Calculated properties

Compound & Symmetry & System & Theory & Remark & Result \\
\hline
InGa$_2$As$_2$Sb(11-20) surface & P3m1 & 4.2 Å film & LDA & doubtful: it includes the strain energy of another functional's geometry & γ$_{surf}$ 0.54 J/m² \\
Sr2HfTiO6 & I4/m & Ga substituting for Ti, 1 in 4 & BLYP & doubtful: it includes the strain energy of another functional's geometry & substitution energy 6.58 eV \\
Zr$_3$TiN$_4$ & P4/mmm & Hf$_{\mathrm{Zr}}$ (site 1 of 2), under +0.75% of biaxial strain in the (001) plane, 1 in 12 & PBE & - & a 3.228 Å; lattice parameter c 9.008 Å; average nearest-neighbor distance at the 6-coordinate dopant site 2.263 Å; change in cell volume per atom -0.065 % \\
LuAuSn(1 1 0) surface & F-43m & 11.8 Å film & PBE & - & average nearest-neighbor distance 2.860 Å; slab thickness between the outermost nuclei 9.975 Å; min. internuclear distance 2.785 Å \\
ZrTi$_2$SnS$_8$ & Pm & sheet, 1 layer & PBE+D3(BJ) & - & electron affinity χ 5.82 eV \\
ZrTi$_3$O$_8$ & P2 & P$_{\mathrm{O}}$ (site 3 of 4), 1 in 16 & r²SCAN & - & total magnetic moment per cell 1 Bohr magnetons; maximum site-projected spin moment 0.207 Bohr magnetons \\
YCuAsP & P4/nmm & - & PBEsol & without LO-TO splitting & highest-frequency Γ mode without LO–TO splitting 308 1/cm \\
Fe$_3$Co$_2$(0001) surface & R-3m & 12.3 Å film & r²SCAN & - & magnetic moment per atom 2.41 μB per atom \\
In$_2$Te$_5$ & I4/m & - & MACE-MPA-0 (machine-learned potential) & - & single-crystal elastic constant C44 10.97 GPa; Poisson's ratio (Hill) 0.158; longitudinal sound velocity v$_l$ (polycrystalline) 2.233 km/s; transverse sound velocity v$_t$ of the polycrystalline aggregate 1.424 km/s; Debye temperature (elastic) 140.1 K \\
YbTe(0 0 1) surface & Fm-3m & 12.5 Å film & r²SCAN+D4 & 4f levels left out & IP 4.98 eV \\
gamma-GaSe & R3m & neutral Se-on-Ga antisite (site 2 of 2), under -1% of biaxial strain in the (0001) plane, 28-atom cell, Ga-rich & PBE+D4 & doubtful: it includes the strain energy of another functional's geometry & E$_f$ 3.91 eV \\
monoclinic NaOH(0 1 0) surface & P2$_1$/m & 10.1 Å film & PBE & doubtful: it includes the strain energy of another functional's geometry & γ$_{surf}$ 0.42 J/m² \\